Calculated properties

At the r2SCAN+SOC level, tetragonal AlAuCa in P4/nmm, tetragonal shows a density of states within about 0.2 eV of the Fermi level of 0.478 states/eV per atom.